Calculated properties

Cs2KAu3C6 [No. 12] was studied in r²SCAN, where its mean electron effective mass equals 0.38 m_e. Within r²SCAN, Al substituting for Pt in YPt2Ge [P63/mmc] (1 in 16) is found to have a density of states within about 0.4 eV of the Fermi level of 0.383 states/eV per atom. a MgLa3Al2(10-10) slab [No. 164] (d_slab = 9.3 Å) was studied in PBEsol, where its surface energy equals 1.00 J/m2. Ta substituting for Nb (site 3 of 6) in Nb3S5 [P1] (1 in 12) was studied in r²SCAN, where its lattice constant a equals 5.834 Å, its lattice constant b equals 7.149 Å, its lattice constant c equals 7.917 Å, its mean distance from the doped site to its 6 nearest neighbours equals 2.485 Å and its change in volume per atom equals -0.094 %. Within r²SCAN, a FePdSb4(001) slab [No. 14] (d_slab = 12.8 Å) is found to have a density of states within about 0.2 eV of the Fermi level of 0.470 states/eV per atom. A neutral Te vacancy in a sheet of Li2TeI6 (63-atom cell) was studied in PBEsol, where its work function equals 5.67 eV. an AuSn(100) slab [No. 62] (d_slab = 17.3 Å) was studied in HSE06 (remark: doubtful: it includes the strain energy of another functional's geometry), where its surface energy equals 0.68 J/m2. MgZn2Te3 [No. 36] was studied in r²SCAN, where its calculated widest gap near the Fermi level equals 2.043 eV and its calculated gap between filled and empty levels equals 2.043 eV. Within LDA, Cs2AlHF4 [No. 123] is found to have a volume of 18.4 Å³/atom. Within HSE06, ordered Li2SiTe0.5Se2S0.5 [No. 8] is found to have a calculated band gap of 3.00 eV. AlInGaTe3 [C2/m] was studied in AM05 (remark: doubtful: it includes the strain energy of another functional's geometry), where its energy of mixing from In2GaTe3 and Al2GaTe3 in the C2/m structure equals 4.635 meV/atom. Within PBEsol, ordered Ta0.75Nb0.25Ir2 [No. 1] is found to have a formation energy of -0.58 eV/atom. A sheet of VSe2 [P-6m2] (4 layers) was studied in rVV10, where its density of states within about 0.2 eV of the Fermi level equals 0.317 states/eV per atom, its spin polarisation near the Fermi level equals -63.40 % and its largest spin moment on one atom equals 0.957 μB. Within PBEsol, a (10-10)-oriented film of Sr6RhSb2 (about 8 Å thick, orientation given in the ordered crystal's axes, with calcium in place of the outermost strontium) is found to have a work function of 2.91 eV. The point defect Ta_Hf (site 2 of 2) in Hf2ZrVN4 [No. 160] (substitution level 1/8) was studied in optB88-vdW (remark: doubtful: the cells may differ in a second way, such as a distortion that only some of them made, so their differences needn't come from the stated change), where its density of states within about 0.4 eV of the Fermi level equals 0.373 states/eV per atom. An atomically thin sheet of ordered MoSe0.5S1.5 [No. 6] (1 layer thick) was studied in r2SCAN+rVV10 (remark: doubtful), where its electron affinity equals 4.34 eV. HgMg2S2Te [No. 156] was studied in PBEsol, where its volume equals 26.4 Å³/atom. Within HSE06, the point defect Au_Pt in Pt2PdSi4 [No. 166] (substitution level 1/8) is found to have a density of states within about 0.4 eV of the Fermi level of 0.247 states/eV per atom. Within r²SCAN, Ru substituting for Ti in L12 TiPt3 [Pm-3m] (1 in 8) is found to have a spin polarisation near the Fermi level of -13.73 %, a net spin moment of the cell of 4.498 μB and a largest spin moment on one atom of 2.630 μB. Within PBEsol, the point defect Cl_C (next to 3 Ti and 3 V) in Ti4VAl2C3 [No. 166] (substitution level 1/12) is found to have a substitution energy of 2.32 eV. Within HSE06, a neutral Sb-on-Sn antisite in ZnGaSnSb3 [Imm2] (30-atom cell) is found to have a density of states within about 0.4 eV of the Fermi level of 0.102 states/eV per atom. V substituting for Re in Ba2CaReO6 [I4/m] (1 in 4) was studied in rev-vdW-DF2 (remark: doubtful: it includes the strain energy of another functional's geometry), where its substitution energy equals -2.03 eV. The (100) surface of LaYbO3 [Pnma] (6.0 Å film) was studied in PBEsol, where its work function equals 4.71 eV. Within r²SCAN, TiRu3RhAl3 [No. 99] is found to have a lattice constant a of 3.015 Å and a lattice constant c of 11.96 Å.